Calculated properties

orthorhombic TaWO4(010) surface in #65, 14.2 Å film
functional: GGA-PBE
work function: 4.94 eV

VCr3O4Br4, 2D sheet
functional: PBE+rVV10L+U
remark: doubtful
net moment: 0.92 μB per atom

trigonal CdHg5S6 in #157
functional: GGA-PBE
energy of formation: -0.23 eV per atom

monoclinic Sb2SSeTe in #11, 2D sheet, 1 layer
functional: PBE+D3(BJ)
hole mass (harmonic mean over directions): 0.313 m_e

CrMoO6 in Pm
functional: PBE+U
remark: doubtful: it includes the strain energy of another functional's geometry
energy of mixing from CrO3 and MoO3 in the Ama2 structure: 8.501 meV/atom

tetragonal SnF2(001) surface in #92, 8.5 Å film
functional: GGA-PBE
ionization potential: 5.92 eV

rhombohedral Mg5Au in #155, copper at the gold position, 1 in 4
functional: GGA-PBE
remark: doubtful: it includes the strain energy of another functional's geometry
substitution energy: 1.41 eV

trigonal WMoSeTe3 in #156, bismuth at the tungsten position, 1 in 4
functional: PET-OMat-S (machine-learned potential)
remark: doubtful: it includes the strain energy of another functional's geometry
substitution energy: 2.82 eV